{"formula": "amorphous In-Ga-Zn oxide (In:Ga:Zn = 1:3:6)", "case": "Zn atom (bonded to 5 O; 2.66 Å from the defect) at interstitial H (charge +1; as a hydroxyl; nearest metals Zn at 2.3 Å, Ga at 2.5 Å, Ga at 2.6 Å, Zn at 2.7 Å and Ga at 3.1 Å)", "xc": "LAK on r²SCAN geometries", "remark": "such values missed their lab check; a learned potential made the glass", "QCC C_Q for Zn-67 [MHz]": 11.8}
{"formula": "Si-N bond breaking by OH⁻(aq) in SiCN modeled as a SiF3-NHSi(CH3)3 cluster", "case": "3 extra explicit H2O, [etchant] = 1 M, associative pathway", "xc": "ωB97M-V/SMD//B3LYP-D4", "remark": "this method missed its lab check; another path, with a much lower barrier, may be taken instead; ωB97M-V's Si-N barriers are far below those from measured etch rates", "contribution of the gas-phase electronic energy to Δ‡G at T = 25 °C [kJ/mol]": 103.4, "solvation contribution to the Gibbs free energy of activation (implicit solvent, 25 °C) [kJ/mol]": -42.7, "contribution of the zero-point energy change to the free energy of activation at 25 °C [kJ/mol]": -11.2, "thermal enthalpy contribution to ΔG‡ at 25 °C [kJ/mol]": -2.8, "entropy term (-TΔS) of the free energy barrier at 25 °C [kJ/mol]": 5.6}
{"formula": "the first transition state in the aqueous cleavage of the Si-O bond of Si(OH)3-OSi(OH)3 (a cluster model of SiO2) by H3PO4", "case": "2 further explicit waters, etchant at 1 mol/L, associative path; at this point: Si-O forms", "xc": "ωB97M-V/SMD//B3LYP-D4", "Si(central)–O(leaving) Wiberg index": 0.69, "IAO charge on the central Si atom [e]": 1.92, "IAO-derived partial atomic charge on the O being displaced [e]": -1.02, "bond order (Wiberg) of the nascent Si–O bond": 0.22}
{"formula": "ferroelectric orthorhombic HfO2", "case": "pair made of fluorine incorporated on the oxygen sublattice and aluminum incorporated on the hafnium sublattice, charge +1, spin 1/2, on the O site with 3 Hf at a mean 2.10 Å, about C1 symmetry, nucleus: O with 3 Hf at 2.01 to 2.21 Å, 2.78 Å from the atom with the most spin", "xc": "HSE06", "remark": "a lower, rearranged state exists; the electron may be partly the host's own", "isotropic part of the ¹⁷O hyperfine tensor [MHz]": -6.44, "¹⁷O anisotropic HFCC A_aniso (A∥ = A_iso + 2A_aniso) [MHz]": -5.49, "e²qQ/h for ¹⁷O [MHz]": 1.76, "asymmetry of the EFG tensor": 0.39, "atomic spin population (Voronoi partitioning) [electrons]": 0.030, "s-orbital spin population in the atom's PAW sphere [electrons]": 0.001}